Calculated properties

We ran PBEsol on K1 Na2 O4 P1 (space group I-42m, #121) and found that its formation energy is -2.26 eV per atom.
We ran r²SCAN on Zr4MoIr3 (space group I4/mmm) and found that its formation energy is -0.77 eV per atom.
We ran SevenNet-0 (machine-learned potential) on Co1 Si2 Ti2 V1 (space group R3m, #160) and found that its formation energy is -0.62 eV per atom.
When Mg1 Sr2 Te3 (space group P-3m1, #164) (P3m1 order with 17% unlike pairs) is calculated with PBEsol, the formation energy is -1.40 eV per atom.
We ran LDA on As1 Bi1 Hg1 Se1 (space group R3m, #160) (remark: doubtful: it includes the strain energy of another functional's geometry) and found that its formation energy is 0.05 eV per atom.
We ran r²SCAN on As1 Pd1 Pt2 Te1 (space group P2_1/m, #11) and found that its formation energy is -0.24 eV per atom.
We ran r²SCAN on Bi1 Te3 Y4 (space group P2/c, #13) and found that its formation energy is -1.45 eV per atom.
We ran PBEsol on Cs1 Lu1 Te2 (space group P6_3/mmc, #194) and found that its formation energy is -1.32 eV per atom.
When MnGeN2 (space group P63/mmc) is calculated with LDA (remark: doubtful: it includes the strain energy of another functional's geometry), the formation energy is -0.15 eV per atom.
When Ag2 Ba1 Mn1 O4 (space group I222, #23) is calculated with PBEsol, the formation energy is -1.33 eV per atom.
When Au1 Pd2 Ta1 (space group R-3m, #166) is calculated with RPA@r2SCAN, the formation energy is -0.19 eV per atom.
We ran r²SCAN on CdBAsO5 (space group P3121) and found that its formation energy is -1.76 eV per atom.